Calculations on vanadium incorporated on the Ti sublattice in cubic CoMnTi2 (Fm-3m, no. 225) (1 in every 16 substituted) with PBEsol yield a DOS within ~0.4 eV of E_F of 0.605 states/eV per atom. With LDA, we obtain for a film, in (001) orientation, of Au2Nb3 (~8 Å thick, outermost Au replaced by Hg) a work function φ of 4.89 eV. Calculations on the (10-10) face of trigonal Bi2YLi3 (P-3m1, no. 164) (film 4.0 angstroms in thickness) with PET-OMAD-S (machine-learned potential) yield an E_surf of 0.87 J m⁻². Calculations on tetragonal Sn3HfO8 (I-42m, no. 121) with MACE-MPA-0+D3(BJ) (machine-learned potential) yield a maximum zone-centre phonon frequency ω_max of the modelled cell of 718.1 cm⁻¹. With LDA, we obtain for a 2D sheet of monoclinic SnZrSe4 (P2/m, no. 10) (layer count 1) (remark: doubtful: it includes the strain energy of another functional's geometry) a ΔH_f of -0.72 eV/atom. Calculations on In5GaSe6 (Cm) with r²SCAN+D3(BJ) yield a lattice parameter a of 20.37 Å, a b of 3.974 Å, a unit-cell edge length c of 9.549 Å, a crystallographic density D_x of 5.385 g/cm^3, a mean NN distance of 2.594 Å and a conventional unit cell angle β of 116.9 deg. With PBE, we obtain for a neutral vacancy on the O sublattice (V_O) (site 3 of 6) in monoclinic Zn5MgO6 (Cm, no. 8) (36 atoms per supercell) an average outward displacement of the defect's nearest neighbors of -0.187 Å and a maximum host-atom displacement of 0.215 Å. Calculations on triclinic LaB2O4Br (P-1, no. 2) with MACE-MPA-0 (machine-learned potential) yield an isotropic shear modulus μ (Hill approximation) of 33.37 GPa, a VRH-averaged elastic modulus E of 85.69 GPa, a maximum zone-centre phonon frequency ω_max of the modelled cell of 1406 cm⁻¹, a Voigt-Reuss-Hill Poisson ratio ν_VRH of 0.284, an aggregate compressional wave velocity V_P of 5.041 km s⁻¹ and an isotropic aggregate V_S of 2.770 km s⁻¹.